First-principles data

DFT-PBE gives B20 manganese silicide(001) (8.9 Å thin film) a work function φ of 4.27 eV.
In experiments on InAs (F-43m), the surface energy is 0.43 J/m² (single crystal, (110) face, indentation). DFT (LDA) gives wurtzite indium(III) arsenide(11-20) (4.3 Å thin film) a surface energy per unit area of 0.52 J m-2.
DFT-PBEsol predicts that TaMoN (space group P4/nmm) has a DOS within ~0.2 eV of E$_{F}$ of 0.251 states/eV per atom.
PW91 predicts that L12 MnNi$_{3}$(111) (4.0 Å thin film) (remark: doubtful: it includes the strain energy of another functional's geometry) has a surface energy per unit area of 2.35 J m-2.
PBE+D3(BJ) predicts that a neutral S vacancy (site 1 of 3) in TaWS3Se (space group P3m1) (24-atom cell, from the pure elements) has a defect formation energy of 3.81 eV.
Experiment gives the (111) surface of Al (Fm-3m) a work function of 4.24 eV ((111) face, clean surface). WC predicts that aluminium(111) (6.9 Å thin film) has a work function φ of 3.93 eV.
DFT-PBEsol predicts that InScY$_{2}$N$_{4}$(11-20) (space group No. 166) (6.7 Å thin film) has a calculated minimum vertical band gap of 1.102 eV.
DFT-PBE gives SnSi$_{7}$ (space group No. 25) a cell length a of 3.962 Å, a b lattice parameter of 7.935 Å and a c-axis length of 5.617 Å.